Calculated properties

Formula, Case, Functional, Remark, Result
a Mo vacancy near the interface of amorphous HfO2 on monolayer MoS2, "3.0 Å into the monolayer MoS2 from interface 1, at a site bonded to 6 S", r²SCAN+rVV10, one site in one model; includes a wider rearrangement of the stack; the carrier is trapped on other atoms nearby; not converged with the cell's size; the same calculation in HSE06 missed its lab check, effective correlation energy U (charge +3) 0.46 eV; effective correlation energy U (charge +2) 0.10 eV; effective correlation energy U (charge +1) 0.45 eV; effective correlation energy U (charge 0) 0.03 eV; effective correlation energy U (charge -1) 0.02 eV
interstitial-type Ga defect near the boundary of non-crystalline HfO2 on non-crystalline InGaZn4O7, "0.1 Å into the amorphous HfO2 from interface 2, bonded to 5 O at charge +3, bonded to 5 O at charge +1", DFT-HSE06, one site in one model; this method missed its lab check, effective correlation energy U (charge +2) -2.01 eV
interstitial H near the interface of amorphous Al2O3 on ZnO(11-20), "5.5 Å into the ZnO from interface 1, bonded to 1 O at charge +1, bonded to 3 Zn at charge -1", DFT-HSE06, one site in one model; this method missed its lab check, effective correlation energy U (charge 0) -2.21 eV
Al vacancy in the interfacial region of pseudomorphic Al0.5Ga0.5N on GaN(0001), "1.0 Å into the Al0.5Ga0.5N from interface 2, the N face, (000-1), of GaN against Al0.5Ga0.5N, at a site bonded to 4 N", DFT-HSE06, one site in one model; this method missed its lab check, effective correlation energy U (charge -1) 0.44 eV; effective correlation energy U (charge -2) 0.36 eV
an As vacancy near the interface of HfO2 on In-terminated InAs(001), "8.1 Å into the InAs from interface 1, the upper cation-terminated (001) face of InAs against HfO2, at a site bonded to 4 In", DFT-r2SCAN, one site in one model; the same calculation in HSE06 missed its lab check, effective correlation energy U (charge +2) -0.51 eV; effective correlation energy U (charge +1) 0.92 eV; effective correlation energy U (charge 0) -0.12 eV; effective correlation energy U (charge -1) 0.55 eV
nitrogen incorporated in place of oxygen in an amorphous In-Zn-O network (In-to-Zn ratio of 5 to 1), "at an O site originally bonded to In at 2.04 Å, In at 2.07 Å, In at 2.11 Å", DFT-r2SCAN, "a learned potential made the glass; not checked against measurements, and a related check on crystals missed; a single hole may be bound too weakly; one site in one model; includes a lasting rearrangement of the glass", effective correlation energy U 0.16 eV
a Ga vacancy near the interface of SiO2 on GaN(1-100), "4.3 Å into the GaN from interface 2, at a site bonded to 4 N", DFT-HSE06, one site in one model; this method missed its lab check, effective correlation energy U (charge -1) 0.51 eV; effective correlation energy U (charge -2) 0.54 eV
N replacing O near the interface of an amorphous Al2O3 layer on amorphous InGaZnO4, "6.6 Å into the amorphous InGaZnO4 from interface 2, at a site bonded to 2 Ga + 1 In + 1 Zn", DFT-r2SCAN, one site in one model; includes a wider rearrangement of the stack; not converged with the cell's size; an unsure charge correction; its depth differs with its charge; the same calculation in HSE06 missed its lab check, effective correlation energy U (charge +3) -0.52 eV; effective correlation energy U (charge +2) -0.08 eV; effective correlation energy U (charge +1) -0.43 eV
O vacancy in the interface region of nitrided SiO2 on Si(001), "1.1 Å into the amorphous SiO2 from interface 1, at a site bonded to 2 Si", HISS, one site in one model; the same calculation in HSE06 missed its lab check, effective correlation energy U (charge +1) -2.16 eV
interstitial H near the interface of amorphous Al2O3 on amorphous SiO2, "4.3 Å into the amorphous SiO2 from interface 2, bonded to 1 O at charge +1, bonded to 1 Si at charge -1", HISS, "one site in one model; its rebonding leaves an atom further out short of a bond; the H stays a proton, with its electrons on the stack's own atoms; its depth differs with its charge; the same calculation in HSE06 missed its lab check", effective correlation energy U (charge 0) -1.21 eV
sodium interstitial close to the SiO2/Si3N4 interface, "4.4 Å into the amorphous Si3N4 from interface 2, bonded to 4 N at charge +1, bonded to 4 N at charge -1", DFT-r2SCAN, one site in one model; the same calculation in HSE06 missed its lab check, effective correlation energy U (charge 0) -1.15 eV
missing O atom near the interface of amorphous HfO2 with amorphous In2O3, "1.0 Å into the amorphous HfO2 from interface 1, at a site bonded to 3 Hf + 1 In", DFT-HSE06, one site in one model; not converged with the cell's size; a lower structure may be missing; this method missed its lab check, effective correlation energy U (charge +1) -0.24 eV
Al vacancy close to the Si3N4/Al0.25Ga0.75N interface for the two polar orientations of Al0.25Ga0.75N, "1.4 Å into the Al0.25Ga0.75N from interface 2, the N face, (000-1), of Al0.25Ga0.75N against Si3N4, at a site bonded to 4 N", TASK, one site in one model; includes a wider rearrangement of the stack; the same calculation in HSE06 missed its lab check, effective correlation energy U (charge +2) -0.19 eV
interstitial-type O defect near the boundary of non-crystalline La2O3 on non-crystalline SiO2, "2.7 Å into the amorphous La2O3 from interface 1, bonded to 2 La + 1 O at charge 0, bonded to 3 La + 1 Si at charge -2", DFT-HSE06, one site in one model; includes a wider rearrangement of the stack; the defect moves or rebonds away from this site; not converged with the cell's size; this method missed its lab check, effective correlation energy U (charge -1) -0.72 eV
interstitial C near the SiO2/4H-SiC interfaces on both polar faces (model 3), "5.4 Å into the 4H-SiC from interface 2, the C face, (000-1), of 4H-SiC against SiO2, bonded to 1 C + 2 Si at charge +2, bonded to 4 Si at charge -2", HISS, one site in one model; the defect moves or rebonds away from this site; its depth differs with its charge; the same calculation in HSE06 missed its lab check, effective correlation energy U (charge -1) 0.25 eV
As vacancy in the interfacial region of pseudomorphic In0.5Al0.5As on In0.5Ga0.5As(001), "8.1 Å into the In0.5Al0.5As from interface 2, at a site bonded to 2 Al + 2 In", TASK, one site in one model; the defect moves or rebonds away from this site; includes a wider rearrangement of the stack; not converged with the cell's size; the same calculation in HSE06 missed its lab check, effective correlation energy U (charge -2) -0.31 eV
As_Ga defect near the Al2O3/In0.5Ga0.5As(001) interface with cation termination, "3.1 Å into the In0.5Ga0.5As from interface 1, the upper cation-terminated (001) face of In0.5Ga0.5As against Al2O3, at a site bonded to 4 As", HISS, one site in one model; the defect moves or rebonds away from this site; the same calculation in HSE06 missed its lab check, effective correlation energy U (charge +1) 0.16 eV
V_O near the interfaces of a ZrO2/SiO2 bilayer on Si(001), "2.7 Å into the amorphous SiO2 from interface 3, the second interface of SiO2 with ZrO2, at a site bonded to 1 Si + 1 Zr", HISS, one site in one model; includes a wider rearrangement of the stack; the same calculation in HSE06 missed its lab check, effective correlation energy U (charge +1) 0.27 eV
N replacing O near the interface of an amorphous HfO2 layer on amorphous InGa3Zn2O8, "5.5 Å into the amorphous HfO2 from interface 1, at a site bonded to 4 Hf", TASK, one site in one model; includes a wider rearrangement of the stack; the same calculation in HSE06 missed its lab check, effective correlation energy U (charge +2) 0.58 eV; effective correlation energy U (charge +1) -0.70 eV; effective correlation energy U (charge 0) 0.20 eV
P vacancy near the pseudomorphic In0.5Ga0.5P/GaAs(001) interface, "6.3 Å into the In0.5Ga0.5P from interface 1, at a site bonded to 2 Ga + 2 In", DFT-r2SCAN, one site in one model; the same calculation in HSE06 missed its lab check, effective correlation energy U (charge 0) 0.04 eV; effective correlation energy U (charge -1) 0.43 eV
vacant O site near the interface of orthorhombic-phase HfO2(100) on amorphous Al2O3, "2.8 Å into the orthorhombic HfO2 from interface 2, at a site bonded to 4 Hf", DFT-HSE06, one site in one model; a nearby site is lower; a lower state of another sort isn't counted; this method missed its lab check, effective correlation energy U (charge +1) -0.08 eV
N_O in amorphous In-Ga-Zn-O (In:Ga:Zn = 1:1:4), "at an O site originally bonded to Ga at 1.83 Å, Zn at 1.98 Å, In at 2.05 Å", HISS, "a learned potential made the glass; not checked against measurements, and a related check on crystals missed; a single hole may be bound too weakly; one site in one model; includes a lasting rearrangement of the glass", effective correlation energy U 0.09 eV
a Si vacancy near the interface of pseudomorphic Ge on Si(001), "4.8 Å into the Si from interface 1, at a site bonded to 4 Si", TASK, one site in one model; the same calculation in HSE06 missed its lab check, effective correlation energy U (charge -1) 0.03 eV
As vacancy in the interfacial region of pseudomorphic In0.5Ga0.5As on InP(001), "9.6 Å into the In0.5Ga0.5As from interface 2, at a site bonded to 2 Ga + 2 In", TASK, one site in one model; the defect moves or rebonds away from this site; not converged with the cell's size; the same calculation in HSE06 missed its lab check, effective correlation energy U (charge -2) -0.16 eV